{"compound": "Cd3HgTe4", "space_group": "P-43m", "method": "r2SCAN", "length of lattice vector a [Å]": 6.561, "density ρ [g/cc]": 6.162, "⟨dNN⟩ [Å]": 2.840}
{"compound": "Ga3AlP3Sb", "space_group": "Amm2, No. 38", "method": "r2SCAN", "calculated smallest valence-to-conduction band gap at the same k-point [eV]": 0.795}
{"compound": "AgNa2LaI6", "space_group": "R3, No. 146", "system": "lattice fixed to that of KNa2LaI6", "method": "HSE06", "calculated smallest valence-to-conduction band gap at the same k-point [eV]": 4.174}
{"compound": "MoV2C2", "space_group": "R-3m, No. 166", "method": "PBEsol", "C33 [GPa]": 432.9, "C44 [GPa]": 112.3, "ħω_p (directional average) [eV]": 5.511, "ħω_p,ab [eV]": 5.367, "ħω_p,c [eV]": 5.790, "ρ0λ averaged over transport directions [10⁻¹⁶ Ω m²]": 6.562}
{"compound": "Zr3PtRh2Zn3", "space_group": "P-62m, No. 189", "system": "lattice fixed to that of Zr3PtNi2Zn3", "method": "PBEsol", "calculated band gap Eg [eV]": 0.00}
{"compound": "MgZn3Se3Te", "space_group": "Amm2, No. 38", "system": "biaxially strained by -3% in the (001) plane", "method": "r2SCAN", "length of lattice vector a [Å]": 4.012, "b-axis length [Å]": 8.035, "c-axis lattice parameter [Å]": 12.12, "density ρ [g/cc]": 4.973, "⟨dNN⟩ [Å]": 2.470, "shortest center-to-vertex distance in the Mg coordination polyhedron [Å]": 2.549}
{"compound": "CaGa2S3Se", "space_group": "P1, No. 1", "method": "LDA", "volume per atom [A^3/atom]": 22.1}
{"compound": "CaZnO2", "space_group": "P4/mmm, No. 123", "method": "PBEsol", "N(E) within ~0.2 eV of EF [states/eV per atom]": 0.076, "arithmetic mean of the Voigt and Reuss shear moduli [GPa]": 52.40, "Young's modulus (Voigt–Reuss–Hill average) [GPa]": 137.0, "C11 [GPa]": 257.2, "C12 [GPa]": 187.2, "C13 [GPa]": 18.37}